the gas-phase ion-pair formation e⁻ + Zr(OEt)4 → Zr(OEt)3⁺ + OEt⁻ + e⁻ by PBE0-D3(BJ)//ωB97X-D3(BJ) (remark: not checked against measurements) => 0 K thermochemical limit for the reaction 8.90 eV
electron-impact ion-pair formation from gas-phase Al(AsH3) giving AsH3⁺ + Al⁻ by CCSD(T)//ωB97X-D3(BJ) (remark: not checked against measurements) => 0 K thermochemical limit for the reaction 9.44 eV
the gas-phase dissociative electron attachment e⁻ + ZrHCl3 → ZrCl3⁻ + H by r2SCAN-D4//ωB97X-D3(BJ) (remark: not checked against measurements; a ground state's spin is unsure) => 0 K thermochemical limit for the reaction 1.57 eV
gas-phase dissociative electron attachment e⁻ + Zr(NEt2)4 → Zr(NEt2)3 + NEt2⁻ by PBE0-D3(BJ)//ωB97X-D3(BJ) (remark: not checked against measurements) => 0 K thermochemical limit for the reaction 3.06 eV
gas-phase EI fragmentation pathway NiPr2 + e⁻ → [CH3CHNCH(CH3)2]⁺ + CH3 + 2e⁻, parent molecule: diisopropylaminyl radical by CCSD(T)//ωB97X-D3(BJ) (remark: not checked against measurements) => 0 K thermochemical limit for the reaction 9.32 eV
the gas-phase dissociative electron attachment e⁻ + ZnMe2(thf) → ZnMe(thf)⁻ (as loosely held pieces) + CH3, thf: tetrahydrofuran by PBE0-D3(BJ)//ωB97X-D3(BJ) (remark: not checked against measurements) => 0 K thermochemical limit for the reaction 2.29 eV
gas-phase DEA reaction CFI + e⁻ → CF + I⁻ by B2GP-PLYP-D3(BJ)//ωB97X-D3(BJ) (remark: not checked against measurements) => 0 K thermochemical limit for the reaction -1.08 eV
the gas-phase ion-pair formation e⁻ + ZrF4 → ZrF3⁺ + F⁻ + e⁻ by CCSD(T)//ωB97X-D3(BJ) (remark: not checked against measurements) => 0 K thermochemical limit for the reaction 11.34 eV
gas-phase dissociative ionization e⁻ + ScCl3(NCMe) → ScCl3⁺ + MeCN + 2 e⁻, NCMe: acetonitrile by B2GP-PLYP-D3(BJ)//ωB97X-D3(BJ) (remark: not checked against measurements) => 0 K thermochemical limit for the reaction 12.41 eV
electron-induced loss of a singly charged oxygen cation from gas-phase POCl leaving neutral PCl and 2 free electrons by ωB97M-V//ωB97X-D3(BJ) (remark: not checked against measurements; unsure, as CCSD(T) disagrees) => 0 K thermochemical limit for the reaction 20.41 eV
H atom elimination from WH2Cl2 upon gas-phase electron capture to leave the WHCl2⁻ anion by B2GP-PLYP-D3(BJ)//ωB97X-D3(BJ) (remark: not checked against measurements) => 0 K thermochemical limit for the reaction 1.17 eV
dissociative ionization of gaseous Ru(CO)3(PF3) by electron impact to give Ru(CO)3 + PF3⁺ + 2 e⁻ by ωB97M-V//ωB97X-D3(BJ) (remark: not checked against measurements) => 0 K thermochemical limit for the reaction 13.09 eV
gas-phase dissociative ionization e⁻ + ZnEt(NHMe) → Zn(NHMe) + C2H5⁺ + 2 e⁻ by PBE0-D3(BJ)//ωB97X-D3(BJ) (remark: not checked against measurements) => 0 K thermochemical limit for the reaction 11.00 eV
gas-phase dissociative ionization e⁻ + Nb(NtBu)(NEt2)3 → Nb(NEt2)3⁺ (rearranged) + NtBu + 2 e⁻ by ωB97M-V//ωB97X-D3(BJ) (remark: not checked against measurements) => 0 K thermochemical limit for the reaction 10.46 eV
gas-phase electron-impact dissociative ionization e + PbOF2 → PbF2⁺ + O + 2e by ωB97M-V//ωB97X-D3(BJ) (remark: not checked against measurements) => 0 K thermochemical limit for the reaction 11.87 eV
gas-phase DEA reaction HfCl4(AsH3) + e⁻ → HfCl3(AsH3) + Cl⁻ by PBE0-D3(BJ)//ωB97X-D3(BJ) (remark: not checked against measurements) => 0 K thermochemical limit for the reaction 1.54 eV
I atom elimination from MoO2I upon gas-phase electron capture to leave the MoO2⁻ anion by CCSD(T)//ωB97X-D3(BJ) (remark: not checked against measurements; some of this molecule's thresholds have a large triples correction) => 0 K thermochemical limit for the reaction 1.17 eV
gas-phase electron-impact dissociative ionization e + InCl3(PH3) → InCl2(PH3)⁺ + Cl + 2e by r2SCAN-D4//ωB97X-D3(BJ) (remark: not checked against measurements) => 0 K thermochemical limit for the reaction 10.93 eV
the gas-phase dissociative electron attachment e⁻ + SnH3(NHtBu) → SnH3⁻ + NHtBu by B2GP-PLYP-D3(BJ)//ωB97X-D3(BJ) (remark: not checked against measurements) => 0 K thermochemical limit for the reaction 1.10 eV
dissociative electron attachment to gas-phase SiH3(NH2) producing SiH3⁻ and NH2 by B2GP-PLYP-D3(BJ)//ωB97X-D3(BJ) (remark: not checked against measurements) => 0 K thermochemical limit for the reaction 3.06 eV
gas-phase dissociative ionization e⁻ + PH2(OtBu) → PH2⁺ + OtBu + 2 e⁻ by PBE0-D3(BJ)//ωB97X-D3(BJ) (remark: not checked against measurements) => 0 K thermochemical limit for the reaction 13.18 eV
gas-phase DEA pathway from H2SO4 to the fragment anion OH⁻ and its neutral counterpart SO2(OH), parent molecule: sulfuric acid by PBE0-D3(BJ)//ωB97X-D3(BJ) (remark: not checked against measurements) => 0 K thermochemical limit for the reaction 2.16 eV
electron-induced loss of a singly charged chlorine cation from gas-phase RhCl2(OH) leaving neutral RhCl(OH) and 2 free electrons by ωB97M-V//ωB97X-D3(BJ) (remark: not checked against measurements; a ground state's spin is unsure) => 0 K thermochemical limit for the reaction 15.23 eV
gas-phase dissociative ionization e⁻ + Si(OEt)3 → Si(OEt)2 + OEt⁺ (rearranged) + 2 e⁻ by r2SCAN-D4//ωB97X-D3(BJ) (remark: not checked against measurements) => 0 K thermochemical limit for the reaction 9.32 eV